crystal & case & method & remark & result \\
\hline
a free-standing (100) film of 6 cation layers cut from antipolar orthorhombic (Pbca) HfO2 & indexed on a 10.0 × 5.2 × 5.0 Å cell, with 1 H2O taken up on each face per 26 Å² cell & r2SCAN+rVV10 & not checked against measurements & total energy referenced to the bulk monoclinic (P21/c) crystal and isolated H2O molecules at T = 0 K 317.1 meV per cation; E_rel of the parent crystal (reference: bulk monoclinic P21/c) 24.0 meV per cation \\
m-ZrO2 (010) slab in vacuum (P21/c, 6 cation layers) & each surface carrying 2 added H2O per 27 Å² & LDA on r2SCAN+rVV10 geometries & not checked against measurements & total energy referenced to the bulk monoclinic (P21/c) crystal and isolated H2O molecules at T = 0 K -135.1 meV per cation \\
m-Hf0.5Zr0.5O2 (-111) slab in vacuum (P21/c, 5 cation layers) & interleaved Hf and Zr planes, top and bottom surfaces each with 3 H2O adsorbed per 44 Å² cell & LDA on r2SCAN+rVV10 geometries & not checked against measurements & total energy referenced to the bulk monoclinic (P21/c) crystal and isolated H2O molecules at T = 0 K -107.8 meV per cation \\